Calculated properties

Si2CN4 [Aea2], La incorporated on the C sublattice
functional: DD-RSH-CAM
remark: less sure for a partly filled d or f shell; the carriers may be the host's own; a charge may not be stable; this method missed its lab check
(2−/1−) thermodynamic transition level above the valence band edge: 5.56 eV
(2−/1−) thermodynamic transition level below the conduction band edge: 1.90 eV